Computed values

optB86b-vdW run on zinc telluride (space group F-43m, cubic), -3.6% biaxial (001) strain at constant perpendicular cell length finished: mh* (harmonic average over directions) = 0.193 m_0, elastic strain energy = 26.46 meV/atom, half-trace of the in-plane stress tensor (compression negative) = -4.439 GPa [expt.: unstrained ZnTe (F-43m): hole mass = 0.6 m_e (300 K)]
PBEsol run on zinc-blende BP (space group F-43m), +1.6% uniaxial strain along [001] finished: mh* (harmonic average over directions) = 0.275 m_0, GH = 160.8 GPa, Young's modulus (Voigt–Reuss–Hill average) = 363.1 GPa, elastic strain energy = 2.881 meV/atom, applied uniaxial stress (σ > 0 for tension) = 5.064 GPa [expt.: unstrained BP (F-43m): shear modulus = 136 GPa, Young's modulus = 324 GPa]
optB88-vdW run on zinc-blende ZnS (space group F-43m), -3% biaxial strain in the (001) plane finished: mh* (harmonic average over directions) = 0.364 m_0, elastic strain energy = 10.78 meV/atom, half-trace of the in-plane stress tensor (compression negative) = -2.845 GPa [expt.: unstrained ZnS (zincblende, F-43m): hole mass = 0.59 m_e (300 K)]
mBJ run on LuYP2O8 (space group I-4m2, tetragonal) (remark: doubtful) finished: mh* (harmonic average over directions) = 4.243 m_0
GLLB-SC run on AlBP2 (space group P3m1) finished: mh* (harmonic average over directions) = 0.431 m_0
PBEsol run on tetragonal GeS2 (space group I-42d) finished: mh* (harmonic average over directions) = 0.566 m_0
WC run on rocksalt barium telluride (space group Fm-3m, cubic), -2% isotropic strain within the (110) plane finished: mh* (harmonic average over directions) = 0.360 m_0
PBEsol run on zinc gallium selenide (space group I-4, tetragonal), constrained to the ZnGa2S4 lattice finished: mh* (harmonic average over directions) = 0.227 m_0
PBE+D3 run on B1 magnesium oxide, +0.8% uniaxial strain parallel to [001] finished: mh* (harmonic average over directions) = 0.869 m_0
PBE run on 3C-SiC (space group F-43m), +1% biaxial strain in the (001) plane finished: mh* (harmonic average over directions) = 0.485 m_0, elastic strain energy = 2.616 meV/atom, half-trace of the in-plane stress tensor (compression negative) = 4.123 GPa [expt.: unstrained SiC (3C, F-43m): hole mass = 0.45 m_e]
PBE+D3(BJ) run on B2PSb (space group R3m, rhombohedral), +3% [0001] uniaxial strain, lateral dimensions fixed (remark: doubtful: the gap is so narrow that the bands may be inverted) finished: mh* (harmonic average over directions) = 0.265 m_0
PBE run on Na2BrCl (space group P4/mmm, tetragonal) finished: mh* (harmonic average over directions) = 1.181 m_0, GH = 12.46 GPa, Young's modulus (Voigt–Reuss–Hill average) = 31.26 GPa, largest normal-mode wavenumber at the simulation cell's Brillouin-zone center = 167.3 1/cm, mixing energy relative to NaCl and NaBr in the Fm-3m structure = 11.23 meV/atom, Poisson's ratio from the Hill-averaged bulk and shear moduli = 0.254